First-principles data

AM05 run on monoclinic Ba2LaCu5S6 [C2/m, No. 12], N incorporated on the S sublattice (3-fold site), 1 out of 12 (remark: doubtful: the moment doesn't fit the electron count, so bands are partly filled on this k-mesh) finished: total spin magnetic moment of the cell = 0.800 μ_B, largest on-site spin moment = 0.129 μ_B
optPBE-vdW run on orthorhombic YAlGeO5 [Pbam, No. 55], Mg incorporated on the Al sublattice, 1 out of 4 finished: total spin magnetic moment of the cell = 1.002 μ_B, largest on-site spin moment = 0.315 μ_B
RS-DDH run on Sr2SbBr [R-3m], neutral Sb vacancy, 28-atom cell (remark: doubtful) finished: total spin magnetic moment of the cell = 1 μ_B
PBEsol run on hexagonal lithium chloride (LiCl) [P63/mmc, No. 194], neutral Cl vacancy, 48-atom supercell finished: total spin magnetic moment of the cell = 1 μ_B, largest on-site spin moment = 0.009 μ_B
PBEsol run on tetragonal Sr4RuFe3O12 [P4/mmm, No. 123], neutral B interstitial, 40-atom supercell (remark: doubtful: the cells may be in different spin or electronic states, so their differences needn't come from the stated change) finished: total spin magnetic moment of the cell = 23.14 μ_B
MS0 run on monoclinic Sr2AgAuO4 [C2/m, No. 12], neutral Ag on the Sr site, 24-atom supercell (remark: doubtful) finished: total spin magnetic moment of the cell = 1 μ_B
PBEsol+SOC run on rhombohedral CaLaAsSe [R3m, No. 160], neutral Ca vacancy, 28-atom supercell (remark: doubtful: the moment doesn't fit the electron count, so bands are partly filled on this k-mesh) finished: total spin magnetic moment of the cell = 1.775 μ_B, largest on-site spin moment = 0.174 μ_B, largest single-atom μ_orb (magnitude) = 0.017 μ_B
PBEsol run on melilite-type Ca2CoSi2O7, In incorporated on the Co sublattice, 1 out of 4 finished: total spin magnetic moment of the cell = 8.074 μ_B, largest on-site spin moment = 2.356 μ_B
r2SCAN run on MgCd5S4Te2 [Cm], neutral Cd vacancy (site 3 of 5), 36-atom cell (remark: doubtful: the moment doesn't fit the electron count, so bands are partly filled on this k-mesh) finished: total spin magnetic moment of the cell = 1 μ_B, largest on-site spin moment = 0.126 μ_B
PBEsol run on orthorhombic FrTl2F7 [Cmmm, No. 65], neutral H interstitial, 30-atom supercell finished: total spin magnetic moment of the cell = 1 μ_B, largest on-site spin moment = 0.733 μ_B
HSE06 run on tetragonal BaAlSiF [P4/nmm, No. 129], neutral Si vacancy, 32-atom supercell (remark: doubtful) finished: total spin magnetic moment of the cell = 0.500 μ_B, largest on-site spin moment = 0.018 μ_B
PBEsol run on cubic zinc dioxide (ZnO2) [Pa-3, No. 205], Zr incorporated on the Zn sublattice, 1 out of 16 finished: total spin magnetic moment of the cell = 2 μ_B, largest on-site spin moment = 0.153 μ_B